First-principles data

crystal & space group & system & method & remark & result \\
\hline
Ir(111) slab with a p(2×2) array of O adatoms in threefold fcc positions (¼ monolayer) & - & Cl atom (in Cl5W; bonded to W; Cl-W 2.32 Å) of reacted WCl6 (split into Cl5W (on Ir and O) and Cl (on Ir)), adsorbed at an areal density of 0.98/nm² & RPBE ΔSCF on r²SCAN+rVV10 geometries & not checked against measurements; other products may be lower & Cl 2p3/2 core-electron binding energy shift (ΔCEBE) relative to Cl bound to W in an isolated WCl6 molecule once the adsorbate-free substrate's work function is added -2.32 eV \\
InP (F-43m) with C on 3.7% of the P sites (7.3×10²⁰ cm⁻³) & - & periodic array of neutral dopants, at the undoped r2SCAN+rVV10 lattice, no spin-orbit coupling & TASK on r²SCAN geometries & not checked against measurements & E_VBM − EF of the pure host at equal hole concentration with a homogeneous compensating background charge 0.204 eV \\
free-standing (111) slab of polar orthorhombic (Pca21) Hf0.5Zr0.5O2 with 5 cation layers & - & c-axis polarization, alternating hafnium and zirconium planes, uptake of 1 H2O per face, negative face gaining 1 H⁺ from the positive face, both per 45 Å² cell & r²SCAN+rVV10 & not checked against measurements & average bond length d_avg of O coordinated to 2 metal atoms at the surface with positive polarization charge 2.02 Å; avg. Bader charge of O (CN = 2, +P surface) -1.28 e; average bond length d_avg of O coordinated to 3 metal atoms at the surface with positive polarization charge 2.18 Å; avg. Bader charge of O (CN = 3, +P surface) -1.33 e; average bond length d_avg of O coordinated to 4 metal atoms at the surface with positive polarization charge 2.19 Å; avg. Bader charge of O (CN = 4, +P surface) -1.35 e \\
tantalum monocarbide (TaC) & #225 & Ge diffusion by exchange with a vacancy, C-site substitutional–vacancy pair, vacancy also on the C site & r²SCAN & - & q_Bader(Ge) at the transition state -0.84 e; Ge magnetic moment at the saddle point 0.0 μ_B; relaxation volume at the saddle point 15.3 Å3; d_min(Ge-Ta) at the TS 2.21 Å; d_min(Ge-C) at the TS 2.74 Å \\